With r2SCAN meta-GGA, we obtain for Sc₂Ni₃IrSi₄ (space group P-4m2, #115) an average atomic basin volume of scandium from Bader analysis of 10.8 Å3, an average atomic basin volume of nickel from Bader analysis of 14.6 Å3, an average atomic basin volume of iridium from Bader analysis of 22.8 Å3 and an average atomic basin volume of silicon from Bader analysis of 13.0 Å3.
Calculations on Sr4CaYCu4Co2O14 (space group C2/m) with r²SCAN+U yield an average atomic basin volume of strontium from Bader analysis of 16.2 Å3, an average atomic basin volume of calcium from Bader analysis of 10.9 Å3, an average atomic basin volume of yttrium from Bader analysis of 11.8 Å3, an average atomic basin volume of copper from Bader analysis of 9.7 Å3, an average atomic basin volume of cobalt from Bader analysis of 10.7 Å3 and an average atomic basin volume of oxygen from Bader analysis of 13.4 Å3.
With r2SCAN meta-GGA, we obtain for SrAg5Al2 (space group Immm) an average atomic basin volume of strontium from Bader analysis of 20.1 Å3, an average atomic basin volume of silver from Bader analysis of 23.7 Å3 and an average atomic basin volume of aluminum from Bader analysis of 13.0 Å3.
Calculations on Rb₂NpSbTe₄ (space group P2/m, #10) with r²SCAN+rVV10 yield an average atomic basin volume of rubidium from Bader analysis of 30.1 Å3, an average atomic basin volume of neptunium from Bader analysis of 24.2 Å3, an average atomic basin volume of antimony from Bader analysis of 25.9 Å3 and an average atomic basin volume of tellurium from Bader analysis of 48.3 Å3.
Calculations on Y₂Ir₆B (space group Fm-3m, #225) with r2SCAN meta-GGA yield an average atomic basin volume of yttrium from Bader analysis of 12.0 Å3, an average atomic basin volume of iridium from Bader analysis of 18.1 Å3 and an average atomic basin volume of boron from Bader analysis of 5.6 Å3.
With r2SCAN meta-GGA, we obtain for Ca₅Mg₄ (space group I4/mmm, #139) an average atomic basin volume of calcium from Bader analysis of 20.4 Å3 and an average atomic basin volume of magnesium from Bader analysis of 43.6 Å3.
With r2SCAN meta-GGA, we obtain for Zr2Ag2GeSiAs2 (space group P-4m2) an average atomic basin volume of zirconium from Bader analysis of 14.3 Å3, an average atomic basin volume of silver from Bader analysis of 16.9 Å3, an average atomic basin volume of germanium from Bader analysis of 19.8 Å3, an average atomic basin volume of silicon from Bader analysis of 19.1 Å3 and an average atomic basin volume of arsenic from Bader analysis of 22.2 Å3.
With r2SCAN meta-GGA, we obtain for CaRuIrP₂ (space group P3₂21, #154) an average atomic basin volume of calcium from Bader analysis of 13.4 Å3, an average atomic basin volume of ruthenium from Bader analysis of 17.9 Å3, an average atomic basin volume of iridium from Bader analysis of 22.9 Å3 and an average atomic basin volume of phosphorus from Bader analysis of 16.9 Å3.
With r2SCAN meta-GGA, we obtain for alpha-YPS (space group P-1, #2) an average atomic basin volume of yttrium from Bader analysis of 12.3 Å3, an average atomic basin volume of silicon from Bader analysis of 2.8 Å3 and an average atomic basin volume of oxygen from Bader analysis of 14.5 Å3.
With r²SCAN+rVV10, we obtain for CsKCa₂Bi₂ (space group P4mm, #99) an average atomic basin volume of cesium from Bader analysis of 44.9 Å3, an average atomic basin volume of potassium from Bader analysis of 28.4 Å3, an average atomic basin volume of calcium from Bader analysis of 17.3 Å3 and an average atomic basin volume of bismuth from Bader analysis of 72.6 Å3.
With r²SCAN+rVV10, we obtain for Rb₃I₂Br (space group P-3m1, #164) an average atomic basin volume of rubidium from Bader analysis of 30.4 Å3, an average atomic basin volume of iodine from Bader analysis of 63.5 Å3 and an average atomic basin volume of bromine from Bader analysis of 50.3 Å3.
With r²SCAN+U, we obtain for Mg₁₄ZnFeO₁₆ (space group P4/mmm, #123) an average atomic basin volume of magnesium from Bader analysis of 4.5 Å3, an average atomic basin volume of zinc from Bader analysis of 8.5 Å3, an average atomic basin volume of iron from Bader analysis of 9.0 Å3 and an average atomic basin volume of oxygen from Bader analysis of 13.8 Å3.
With r2SCAN meta-GGA, we obtain for V₈Cr (space group I4/mmm, #139) an average atomic basin volume of vanadium from Bader analysis of 13.0 Å3 and an average atomic basin volume of chromium from Bader analysis of 14.3 Å3.
With r2SCAN meta-GGA, we obtain for La₆Ag₃Ga (space group P2₁/m, #11) an average atomic basin volume of lanthanum from Bader analysis of 27.5 Å3, an average atomic basin volume of silver from Bader analysis of 31.8 Å3 and an average atomic basin volume of gallium from Bader analysis of 34.7 Å3.
Calculations on YFePoO₆ (space group P-31c, #163) with r²SCAN+U yield an average atomic basin volume of yttrium from Bader analysis of 13.0 Å3, an average atomic basin volume of iron from Bader analysis of 7.6 Å3, an average atomic basin volume of polonium from Bader analysis of 11.6 Å3 and an average atomic basin volume of oxygen from Bader analysis of 14.3 Å3.
Calculations on C₁₄H₁₈Cl₂N₂Pt (space group P2₁/c, #14) with r²SCAN+rVV10 yield an average atomic basin volume of nitrogen from Bader analysis of 11.7 Å3, an average atomic basin volume of hydrogen from Bader analysis of 6.1 Å3, an average atomic basin volume of platinum from Bader analysis of 20.5 Å3, an average atomic basin volume of carbon from Bader analysis of 10.3 Å3 and an average atomic basin volume of chlorine from Bader analysis of 30.2 Å3.
With r2SCAN meta-GGA, we obtain for Li₂SrBe₄O₆ (space group P4/ncc, #130) an average atomic basin volume of lithium from Bader analysis of 3.0 Å3, an average atomic basin volume of strontium from Bader analysis of 16.4 Å3, an average atomic basin volume of beryllium from Bader analysis of 1.3 Å3 and an average atomic basin volume of oxygen from Bader analysis of 14.3 Å3.
Calculations on La₄MgZn₂Al (space group R-3m, #166) with r2SCAN meta-GGA yield an average atomic basin volume of lanthanum from Bader analysis of 27.4 Å3, an average atomic basin volume of magnesium from Bader analysis of 23.6 Å3, an average atomic basin volume of zinc from Bader analysis of 29.4 Å3 and an average atomic basin volume of aluminum from Bader analysis of 32.4 Å3.
With r2SCAN meta-GGA, we obtain for Ce2Ni2Zn (space group Immm) an average atomic basin volume of cerium from Bader analysis of 20.9 Å3, an average atomic basin volume of nickel from Bader analysis of 16.9 Å3 and an average atomic basin volume of zinc from Bader analysis of 17.8 Å3.
With r2SCAN meta-GGA, we obtain for Ra₃CdGe₂O₈ (space group P-3m1, #164) an average atomic basin volume of radium from Bader analysis of 26.9 Å3, an average atomic basin volume of cadmium from Bader analysis of 13.6 Å3, an average atomic basin volume of germanium from Bader analysis of 7.9 Å3 and an average atomic basin volume of oxygen from Bader analysis of 15.5 Å3.
Calculations on Ca₃V₅O₁₂ (space group C2/c, #15) with r²SCAN+U yield an average atomic basin volume of calcium from Bader analysis of 11.4 Å3, an average atomic basin volume of vanadium from Bader analysis of 8.2 Å3 and an average atomic basin volume of oxygen from Bader analysis of 13.7 Å3.
With r²SCAN+rVV10, we obtain for BPSe₄ (space group P222, #16) an average atomic basin volume of boron from Bader analysis of 6.8 Å3, an average atomic basin volume of phosphorus from Bader analysis of 15.2 Å3 and an average atomic basin volume of selenium from Bader analysis of 30.7 Å3.
With r²SCAN+rVV10, we obtain for Tl3AsCl6 (space group P21/c) an average atomic basin volume of thallium from Bader analysis of 30.5 Å3, an average atomic basin volume of arsenic from Bader analysis of 14.0 Å3 and an average atomic basin volume of chlorine from Bader analysis of 30.4 Å3.
With r²SCAN+rVV10, we obtain for C15H13FN2O (space group C2) an average atomic basin volume of carbon from Bader analysis of 10.1 Å3, an average atomic basin volume of hydrogen from Bader analysis of 5.9 Å3, an average atomic basin volume of oxygen from Bader analysis of 17.4 Å3, an average atomic basin volume of nitrogen from Bader analysis of 16.3 Å3 and an average atomic basin volume of fluorine from Bader analysis of 15.7 Å3.
With r2SCAN meta-GGA, we obtain for Zr₂MoGa₂ (space group P4/mbm, #127) an average atomic basin volume of zirconium from Bader analysis of 14.8 Å3, an average atomic basin volume of molybdenum from Bader analysis of 22.4 Å3 and an average atomic basin volume of gallium from Bader analysis of 19.2 Å3.
With r2SCAN meta-GGA, we obtain for Pd8SiAs2 (space group C2/m) an average atomic basin volume of palladium from Bader analysis of 15.8 Å3, an average atomic basin volume of silicon from Bader analysis of 10.7 Å3 and an average atomic basin volume of arsenic from Bader analysis of 14.2 Å3.
With r²SCAN+rVV10, we obtain for Cs₅NaCl₆ (space group C2/m, #12) an average atomic basin volume of cesium from Bader analysis of 39.2 Å3, an average atomic basin volume of sodium from Bader analysis of 10.9 Å3 and an average atomic basin volume of chlorine from Bader analysis of 39.2 Å3.
With r2SCAN meta-GGA, we obtain for Co₂Ni (space group C2/m, #12) an average atomic basin volume of cobalt from Bader analysis of 10.5 Å3 and an average atomic basin volume of nickel from Bader analysis of 10.8 Å3.
With r2SCAN meta-GGA, we obtain for Hf₃FeGa₃Ge₂ (space group P-62m, #189) an average atomic basin volume of hafnium from Bader analysis of 14.9 Å3, an average atomic basin volume of iron from Bader analysis of 14.2 Å3, an average atomic basin volume of gallium from Bader analysis of 15.4 Å3 and an average atomic basin volume of germanium from Bader analysis of 21.8 Å3.
With r2SCAN meta-GGA, we obtain for K₂Pd₃S₄ (space group Fddd, #70) an average atomic basin volume of potassium from Bader analysis of 22.3 Å3, an average atomic basin volume of palladium from Bader analysis of 19.6 Å3 and an average atomic basin volume of sulfur from Bader analysis of 27.1 Å3.
Calculations on Mo4N3 (space group Imm2) with r2SCAN meta-GGA yield an average atomic basin volume of molybdenum from Bader analysis of 12.2 Å3 and an average atomic basin volume of nitrogen from Bader analysis of 9.1 Å3.
Calculations on IrB (iridium monoboride) (space group P6₃/mmc, #194) with r2SCAN meta-GGA yield an average atomic basin volume of iridium from Bader analysis of 14.9 Å3 and an average atomic basin volume of boron from Bader analysis of 6.0 Å3.